First-principles data

## CoFeP [P$\bar{6}$2m]
DFT (r2SCAN) results
Fermi-level density of states: 0.15 per eV per atom

## InRh$_6$Ti$_5$ [P2/m]
DFT (r2SCAN) results
cell volume per atom: 15.0 Å³ per atom

## CeIrSi$_2$Tc [I$\bar{4}$m2]
DFT (r2SCAN) results
real part of the dielectric constant at a wavelength of 633 nm: 5.8
imaginary part of the relative permittivity at 633 nm: 16

## C$_{10}$H$_{12}$Br$_2$O$_4$ [P2$_1$/c]
r²SCAN+rVV10 results
V$_{zz}$(Br): 70.4 ×10²¹ V/m²
Br-site field-gradient asymmetry parameter: 0.05
absolute value of eQV_zz/h at the bromine nucleus: 525 MHz
Br NQR frequency ν$_{NQR}$ (highest line): 263 MHz

## AuGe$_2$In$_3$Sr$_3$ [P$\bar{6}$2m]
DFT (r2SCAN) results
absorptive part of the interband relative permittivity at 0.5 eV: 5.8
absorptive part of the interband relative permittivity at 0.75 eV: 17
absorptive part of the interband relative permittivity at 1 eV: 26
absorptive part of the interband relative permittivity at 1.25 eV: 38
absorptive part of the interband relative permittivity at 1.5 eV: 33
absorptive part of the interband relative permittivity at 2 eV: 30

## Tm(SO4)(OH) [P21/c]
DFT (r2SCAN) results
NN H–O separation: 0.97 Å
NN S–O separation: 1.46 Å
NN Tm–O separation: 2.20 Å

## La4Al3Sn [Pmm2]
DFT (r2SCAN) results
cell volume per atom: 30.6 Å³ per atom

## CaMgO$_6$Pu [P$\bar{3}$1c]
DFT (r2SCAN) results
cell volume per atom: 13.5 Å³ per atom